First-principles data

Compound & Symmetry & Case & Theory & Lowest ω$_{opt}$(Γ) (< 0 if imaginary) [cm^-1] \\
\hline
BiCuSeO & P4/nmm & at 7.5 GPa & r²SCAN & 53.99 \\
monoclinic La$_2$ScFeO$_6$ & Pm & - & PET-OMat-S (machine-learned potential) & 88.76 \\